Simulation summary

Compound, System, Method, Remark, "E_coads of both molecules before reaction, negative = bound [eV]", Reaction energy from separated reactants to separated products [eV], "Reaction energy ΔE, separated reactants → separated products, at the most favorable site found [eV]", "Reaction energy to the adsorbed product state, referenced to the separated reactants, before desorption [eV]", Combined desorption energy of both gas-phase products [eV]
"hydroxylated (101) surface of α-cristobalite SiO2, 4.9 OH nm⁻², all single silanols", "reaction O-Ni(C5H5)* + H2O + H2O → O-Ni(OH)* + CpH + H2O (co-reactant's ligand exchange; following O-H* + NiCp2 → O-Ni(C5H5)* + CpH; the grafted Ni is bonded to one O of the surface), surface supercell of 1.63 nm²", r2SCAN+rVV10, not checked against measurements, -1.77, 0.79, 0.71, -0.66, 1.45